With r²SCAN, we obtain for a Zn atom (bonded to 4 O at 1.92 to 2.14 Å) in amorphous phase of InGaZnO4 (270 K/ps quench) (defect-free, quenched sample 6) (remark: such values missed their lab check; a learned potential made the glass) a C_Q(⁶⁷Zn) of 23.6 MHz and a quadrupole asymmetry parameter η of 0.72.